trigonal Zr₂TaSiC₄ [P3m1]
functional: AM05
density of states within about 0.4 eV of the Fermi level: 0.320 states/eV per atom

tetragonal WO₃ (tungstic oxide) [P4/nmm], La replacing W (La_W), 1 in 8
functional: GGA-PBEsol
net spin moment of the cell: 3 μB
largest spin moment on one atom: 0.840 μB

cubic TiIrCuAl [F-43m], (110) face, 8.5 Å film
functional: HSE
calculated band gap: 0.00 eV

tetragonal Ti₅S₄ [I4/m]
functional: GGA-PBEsol
density of states within about 0.2 eV of the Fermi level: 0.782 states/eV per atom
shear modulus (Hill average): 55.35 GPa
Young's modulus (Hill average): 141.2 GPa
elastic constant C11: 155.8 GPa
elastic constant C12: 97.45 GPa
elastic constant C13: 57.89 GPa

orthorhombic CsLaCdTe₃ [Cmcm]
functional: WC
calculated widest gap near the Fermi level: 1.675 eV
calculated gap between filled and empty levels: 1.675 eV

triclinic MnIr₂Ni₆ [P-1], (001) face, 10.8 Å film
functional: r²SCAN+rVV10
remark: not the ground state
net magnetic moment: 1.01 μB per atom

cubic SiC₂N₄ [Pn-3m], Au replacing Si (Au_Si), 1 in 8
functional: r²SCAN+D3(BJ)-ATM
net spin moment of the cell: 3 μB
largest spin moment on one atom: 0.772 μB

tetragonal SnGe₉Si₂ [P-4m2], In replacing Sn (In_Sn), 1 in 4
functional: HSE
remark: doubtful: it includes the strain energy of another functional's geometry
substitution energy: 0.32 eV

rhombohedral InGa₄Al₂As₇ [R3m]
functional: PBE0
calculated widest gap near the Fermi level: 1.675 eV
calculated gap between filled and empty levels: 1.675 eV

GaSn2Bi [I-42d], (110) surface, 6.8 Å film
functional: MACE-MPA-0 (machine-learned potential)
surface energy: 0.37 J/m²

monoclinic Pb₆Se₅Te [C2/m], neutral Se vacancy (V_Se) (site 1 of 3), 36-atom cell, from the pure elements
functional: HSE
remark: doubtful: it includes the strain energy of another functional's geometry
formation energy: 2.51 eV

Y4ZnAl3 [P4/mmm], (110) surface, 7.5 Å film
functional: HSEsol
remark: doubtful: it includes the strain energy of another functional's geometry
surface energy: 1.30 J/m²

RuNiCu2 [R3m], (11-20) surface, 6.4 Å film
functional: GGA-PBEsol
density of states within about 0.2 eV of the Fermi level: 1.053 states/eV per atom
spin polarisation near the Fermi level: -11.06 %
largest spin moment on one atom: 0.394 μB

trigonal Ba₃Ta₂CrO₉ [P-3m1]
functional: GGA-PBEsol
net magnetic moment: 0.13 μB per atom

monoclinic Ca₂HgBr₆ [C2/m], neutral antisite Hg on the Ca sublattice (Hg_Ca), 27-atom cell
functional: r²SCAN+D3(BJ)
calculated widest gap near the Fermi level: 2.300 eV
calculated gap between filled and empty levels: 2.300 eV

monoclinic CaLaAgTe₃ [P2₁/m], (010) face, 10.8 Å film
functional: HISS+SOC
ionization potential: 5.17 eV

CdO (cadmium(II) oxide), (10-10)-oriented film, about 13 Å thick, with Te for the outermost O
functional: optB86b-vdW
calculated band gap: 0.00 eV

monoclinic ScPdGa₄ [P2₁/m]
functional: WC
density of states within about 0.4 eV of the Fermi level: 0.304 states/eV per atom

orthorhombic La₂Pt₄InSi₃ [C222], Zn replacing Si (Zn_Si) (4-fold site), 1 in 9
functional: r²SCAN
lattice constant a: 6.096 Å
lattice constant b: 6.176 Å
lattice constant c: 10.32 Å
mean distance from the doped site to its 4 nearest neighbours: 2.799 Å
change in volume per atom: 0.498 %

La2Pt4Ga3Al [P-4m2], neutral Pt-on-Ga antisite (4-fold site), 30-atom cell
functional: SOGGA
density of states within about 0.4 eV of the Fermi level: 0.646 states/eV per atom

Ba2InO3Br [P4/nmm], (100) surface, 4.2 Å film
functional: HSE
mean distance to the nearest neighbour: 2.399 Å
distance between the film's outermost nuclei: 3.550 Å
shortest distance between two atoms: 2.051 Å

BaAg2SiSe2Te2 [C2], Cl substituting for Se, 1 in 8
functional: r²SCAN+SOC
remark: doubtful: it includes the strain energy of another functional's geometry
substitution energy: 0.59 eV

rhombohedral InSbSnS [R3m], (11-20) face, 7.1 Å film
functional: HLE16
electron affinity: 4.66 eV

tetragonal ordered CdS₀.₂Se₀.₈ [I-4m2]
functional: PET-MAD-S 1.6 (machine-learned potential)
bulk modulus: 50 GPa

trigonal ordered InTe₀.₅Se₀.₅ [P3m1]
functional: r²SCAN+D3(BJ)
lattice constant a: 4.176 Å
lattice constant c: 17.28 Å

triclinic Ge₃PO₄F₃ [P1], neutral O vacancy (V_O) (site 2 of 4), 33-atom cell
functional: HSE
calculated widest gap near the Fermi level: 4.561 eV
calculated gap between filled and empty levels: 4.561 eV

trigonal Nb₄Mo₃Ru₂ [P-3m1]
functional: PET-OMat-S (machine-learned potential)
shear modulus (Hill average): 88.09 GPa
Young's modulus (Hill average): 233.8 GPa
elastic constant C11: 338.9 GPa
elastic constant C12: 162.8 GPa
elastic constant C13: 177.9 GPa
elastic constant C33: 312.2 GPa

orthorhombic In₃Al₂N₂P₃ [Imm2]
functional: vdW-DF2
calculated band gap: 0.45 eV

tetragonal AgIn₂AsSe₂ [I-4m2], (100) face, 4.3 Å film
functional: HISS+SOC
ionization potential: 5.38 eV

tetragonal Au₂In [I4/mcm], (101) face, 13.6 Å film
functional: GAM
remark: doubtful
density of states within about 0.2 eV of the Fermi level: 0.336 states/eV per atom

triclinic TiCoNi₄Al₄ [P1], neutral antisite Ti on the Al sublattice (Ti_Al) (next to 2 Co and 6 Ni), 30-atom cell
functional: HSE
density of states within about 0.4 eV of the Fermi level: 0.343 states/eV per atom

TiSn2TaSe8 [P2/m]
functional: SOGGA
density of states within about 0.4 eV of the Fermi level: 0.365 states/eV per atom